DFT results

YHg in Pm-3m by WC -> electronic DOS in a window of about ±0.2 eV centered on the Fermi energy 1.046 states/eV per atom, average Fermi velocity 3.598 10⁵ m/s
titanium nickel silicide Ti$_3$NiSi$_4$ in Pm, #6 by PBE -> electronic DOS in a window of about ±0.2 eV centered on the Fermi energy 0.559 states/eV per atom
platinum palladium tin silicide PtPdSnSi in Pmc2$_1$, #26 by PBE -> electronic DOS in a window of about ±0.2 eV centered on the Fermi energy 0.243 states/eV per atom
zirconium iron palladium silicide ZrFePdSi$_2$ in I$\bar{4}$m2, #119 by PBEsol -> electronic DOS in a window of about ±0.2 eV centered on the Fermi energy 0.558 states/eV per atom
MgCNi3 in Pm-3m by SCAN -> electronic DOS in a window of about ±0.2 eV centered on the Fermi energy 0.864 states/eV per atom
Cu-Al compound CuAl$_3$ in P4/mmm, #123 by revTPSS -> electronic DOS in a window of about ±0.2 eV centered on the Fermi energy 0.296 states/eV per atom, average Fermi velocity 11.03 10⁵ m/s
molybdenum cobalt nickel silicide MoCoNiSi$_6$ in I4mm, #107 by RPBE -> electronic DOS in a window of about ±0.2 eV centered on the Fermi energy 0.344 states/eV per atom
CuAlNBr in R3m, #160 by MS2 -> electronic DOS in a window of about ±0.2 eV centered on the Fermi energy 0.377 states/eV per atom, average Fermi velocity 3.240 10⁵ m/s
chromium antimony trisulfide, sheet by PBEsol -> electronic DOS in a window of about ±0.2 eV centered on the Fermi energy 0.436 states/eV per atom, spin polarisation near the Fermi level 87.39 %, largest single-site spin moment (m$_{max}$) 2.712 μ_B
R8 tin by TPSS -> electronic DOS in a window of about ±0.2 eV centered on the Fermi energy 0.204 states/eV per atom
Zr$_6$CN$_3$ in R3, #146, -3% equibiaxial strain in (0001) by r2SCAN -> electronic DOS in a window of about ±0.2 eV centered on the Fermi energy 0.597 states/eV per atom, energy difference ΔE with respect to the unstrained lattice 35.89 meV atom⁻¹, average in-plane stress (tensile positive) -13.29 GPa
copper bismuth sulfide CuBiS$_2$ in P3m1, #156, P = 6 GPa by PBE -> electronic DOS in a window of about ±0.2 eV centered on the Fermi energy 0.569 states/eV per atom, average Fermi velocity 4.334 10⁵ m/s
copper thiophosphate in Pm, #6, -1.6% equibiaxial strain in (001) by rVV10 -> electronic DOS in a window of about ±0.2 eV centered on the Fermi energy 0.391 states/eV per atom
zirconium disulfide in Fm$\bar{3}$m, #225 by AM05 (remark: doubtful) -> electronic DOS in a window of about ±0.2 eV centered on the Fermi energy 0.189 states/eV per atom
hafnium rhenium silicide HfReSi in P$\bar{6}$2m, #189 by r2SCAN -> electronic DOS in a window of about ±0.2 eV centered on the Fermi energy 0.244 states/eV per atom
LaTi$_2$SbO$_6$ in Cm, #8, P = 16 GPa by PBEsol -> electronic DOS in a window of about ±0.2 eV centered on the Fermi energy 0.142 states/eV per atom
Mn-Fe-Ni compound MnFeNi$_6$ in Fm$\bar{3}$m, #225, -1.5% equibiaxial strain in (001) by PBE -> electronic DOS in a window of about ±0.2 eV centered on the Fermi energy 0.761 states/eV per atom, spin polarisation near the Fermi level -31.39 %, largest single-site spin moment (m$_{max}$) 3.062 μ_B
Ni-Al compound Ni$_2$Al$_5$ in R$\bar{3}$m, #166 by LDA -> electronic DOS in a window of about ±0.2 eV centered on the Fermi energy 0.380 states/eV per atom
Zr-Pt-Cu compound Zr$_2$PtCu in P4/mmm, #123 by RPBE -> electronic DOS in a window of about ±0.2 eV centered on the Fermi energy 0.950 states/eV per atom, average Fermi velocity 3.480 10⁵ m/s
Ga-Cu-In compound Ga$_2$CuIn in P4/mmm, #123 by TPSS -> electronic DOS in a window of about ±0.2 eV centered on the Fermi energy 0.413 states/eV per atom, average Fermi velocity 12.10 10⁵ m/s
CoNiCu in C2, -3% biaxial strain in the (010) plane by PBEsol -> electronic DOS in a window of about ±0.2 eV centered on the Fermi energy 1.156 states/eV per atom, spin polarisation near the Fermi level -72.35 %, largest single-site spin moment (m$_{max}$) 1.592 μ_B, average in-plane stress (tensile positive) -12.17 GPa
iridium antimonide Ir$_2$Sb in Fm$\bar{3}$m, #225 by r2SCAN -> electronic DOS in a window of about ±0.2 eV centered on the Fermi energy 0.313 states/eV per atom, average Fermi velocity 10.36 10⁵ m/s
NbPt$_2$S$_2$Te$_4$ in P3m1, #156, -1% equibiaxial strain in (0001) by PBEsol -> electronic DOS in a window of about ±0.2 eV centered on the Fermi energy 0.546 states/eV per atom
ordered Nb$_{0.75}$Ta$_{0.25}$N in Pm$\bar{3}$m, #221, lattice parameters set to Nb$_3$VN$_4$ values by PBE (remark: doubtful) -> electronic DOS in a window of about ±0.2 eV centered on the Fermi energy 0.399 states/eV per atom